DFT results

DFT-r2SCAN run on ditantalum pentoxide (Ta2O5) (Pmma) finished: density of states effective mass for electrons = 0.86 m₀, effective density of states at the conduction band edge at 300 K = 2e+19 cm⁻³, energy of the next conduction band above the lowest one = 0.43 eV, effective mass of holes = 1.9 m₀, valence-band density-of-states effective mass = 2.0 m₀, effective density of states at the valence band edge at 300 K = 7.3e+19 cm⁻³
r2SCAN+U shifted to the HSE06 gap run on CaMnTeO6 (P312) finished: refractive index for 589 nm light polarised normal to the c axis = 2.12, index of refraction along c at a wavelength of 589 nm = 1.95
r2SCAN with spin–orbit coupling run on SrMnAl3 (Pm-3m) finished: orbital moment of Mn for a-axis magnetisation = 0.009 Bohr magnetons
r2SCAN+rVV10 run on AuInCl4 (I-4) finished: effective mass of holes in the a–b plane = 4.1 m₀, m_h* (∥ c) = 42 m₀
DFT-r2SCAN run on Hf2NiRuSb2 (I-42d) finished: size of the Ni NMR quadrupolar coupling C_Q = 0.656 MHz, position of the highest-frequency peak in the nickel NQR spectrum = 0.328 MHz, principal EFG component V_zz at the Ru site = 0.36 ×10²¹ V/m², Ru quadrupolar asymmetry parameter η_Q = 0.00, size of the Ru NMR quadrupolar coupling C_Q = 4.03 MHz, position of the highest-frequency peak in the ruthenium NQR spectrum = 1.21 MHz
r2SCAN+rVV10 run on CoGa2Se4 (P-3m1) finished: heat of formation = -0.56 eV per atom
r2SCAN+rVV10 run on C10H15Br2Cl3O (P2_1) finished: elastic stiffness C11 = 15.3 GPa, elastic stiffness C12 = 6.5 GPa, elastic stiffness C13 = 12.7 GPa, elastic stiffness C22 = 21.2 GPa, elastic stiffness C23 = 5.8 GPa, elastic stiffness C33 = 25.3 GPa
DFT-HSE06 run on SmTbCF2 (P3m1) (remark: 4f levels left out) finished: calculated band gap = 1.77 eV
r2SCAN+rVV10 run on SrCaTe2 (P63/mmc) finished: calculated band gap = 1.77 eV
DFT-r2SCAN run on Ca2Pt4InSi3 (P-4m2) finished: mean Bader charge on calcium atoms = 1.45 e, mean Bader charge on platinum atoms = -1.48 e, mean Bader charge on indium atoms = 0.64 e, mean Bader charge on silicon atoms = 0.80 e
r2SCAN+U run on CuCdPtO4 (Imma) finished: mean Bader atomic volume of copper = 9.9 Å³, mean Bader atomic volume of cadmium = 16.6 Å³, mean Bader atomic volume of platinum = 12.7 Å³, mean Bader atomic volume of oxygen = 11.7 Å³
DFT-r2SCAN run on ScIrSi (P-62m) finished: Re ε_r at 633 nm wavelength = 4.5, dielectric loss factor ε″ at 633 nm wavelength = 17
r2SCAN+U run on MnZrO4 (P2/c) finished: electron band mass = 2.00 m₀
DFT-HSE06 run on ordered Sc3SbTe0.5Se1.5 (C2/m) finished: calculated SOC-corrected band gap = 0.00 eV
r2SCAN+rVV10 run on Ba3Ta2S7 (Cmmm) finished: interband imaginary permittivity ε″ at 0.5 eV = 1.9, interband imaginary permittivity ε″ at 0.75 eV = 9.2, interband imaginary permittivity ε″ at 1 eV = 8.8, interband imaginary permittivity ε″ at 1.25 eV = 3.5, interband imaginary permittivity ε″ at 1.5 eV = 1.1, interband imaginary permittivity ε″ at 2 eV = 2.5
r2SCAN+rVV10 run on Ba2CaLaS4 (P2/m) finished: reflectance at 450 nm = 12 %, reflectance at 550 nm = 8 %, reflectance at 633 nm = 6 %, reflectance at 650 nm = 6 %
DFT-r2SCAN run on Y2SiS5 (P21/c) finished: mean Bader charge on yttrium atoms = 2.06 e, mean Bader charge on silicon atoms = 2.72 e, mean Bader charge on sulfur atoms = -1.37 e
DFT-HSE06 run on CsMnGaF6 (Imma) finished: magnitude of the largest Mn magnetic moment within atomic spheres = 4.23 Bohr magnetons
DFT-r2SCAN run on LaNiRhGaSb (P4/nmm) finished: size of the Sb NMR quadrupolar coupling C_Q = 39.4 MHz, position of the highest-frequency peak in the antimony NQR spectrum = 11.8 MHz
DFT-r2SCAN run on Mn3Pt12Sb (P4/mmm) finished: Mn-3d N(E_F) per eV per Mn atom = 0.20, Pt-5d N(E_F) per eV per Pt atom = 0.75, Sb-5s N(E_F) per eV per Sb atom = 0.038, Sb-5p N(E_F) per eV per Sb atom = 0.19
DFT-r2SCAN run on Ag2Al3 (R-3m) finished: interband imaginary permittivity ε″ at 0.5 eV = 128, interband imaginary permittivity ε″ at 0.75 eV = 103, interband imaginary permittivity ε″ at 1 eV = 71, interband imaginary permittivity ε″ at 1.25 eV = 41, interband imaginary permittivity ε″ at 1.5 eV = 31, interband imaginary permittivity ε″ at 2 eV = 21
r2SCAN shifted to the HSE06 gap run on CaZn2TeO6 (R3) finished: direct absorption edge (α = 1 μm⁻¹) = 4.61 eV, calculated excess of the optical onset over the energy gap = 0.67 eV, direct absorption edge (α = 10 μm⁻¹) = 5.11 eV, direct optical absorption coefficient α at λ = 589 nm = 0.00 per μm, ideal solar cell efficiency η (thickness L = 0.5 μm, direct absorption) = 0.0 %
r2SCAN+rVV10 run on In4(P2S6)3 (P21/c) finished: elastic stiffness C11 = 32.1 GPa, elastic stiffness C12 = 8.3 GPa, elastic stiffness C13 = 10.6 GPa, elastic stiffness C22 = 96.5 GPa, elastic stiffness C23 = 24.3 GPa, elastic stiffness C33 = 78.7 GPa
DFT-r2SCAN run on Mg5Ag (Cm) finished: principal EFG component V_zz at the Ag site = -0.83 ×10²¹ V/m², Ag quadrupolar asymmetry parameter η_Q = 0.63